rutile GeO2 in P4_2/mnm, no. 136, (V_Ge–Si_Ge) defect complex, charge -3, spin 1/2, about C1 symmetry, nucleus: Ge with 6 O at 1.88 to 1.93 Å, 3.16 Å from the atom with the most spin
functional: PBEsol on HSE06 geometries
e²qQ/h of ⁷³Ge: 15.5 MHz
Voronoi spin population of the atom: -0.001 electrons